HSE06 predicts that InGaO₃ (space group R-3) has a theoretical smallest direct gap of 3.285 eV. Measurements on InGaO3 (β-Ga2O3 type, C2/m) find a band gap of 3.3 eV (approximate).
PBE predicts that ZrSiC2 (space group P3m1) (remark: without LO-TO splitting) has a highest zone-center phonon frequency of 828 cm-1.